Computed values

Formula & Space group & Functional & Result \\
\hline
NbSn2 & Fddd & r2SCAN meta-GGA & vibrational free energy (50 K) 23 meV/atom; vibrational free energy (100 K) 17 meV/atom; vibrational free energy (200 K) -8 meV/atom; vibrational free energy (298 K) -44 meV/atom; vibrational free energy (600 K) -199 meV/atom; vibrational free energy (1000 K) -464 meV/atom \\
monoclinic Y$_2$ZnRhO$_6$ & P2$_1$/c, No. 14 & r2SCAN meta-GGA & mean phonon frequency 326 cm-1; Debye temperature of the mean phonon frequency 625 K; widest phonon gap 11 cm-1; zero point energy 60.6 meV/atom; isochoric specific heat at 298 K 0.450 J/(g K) \\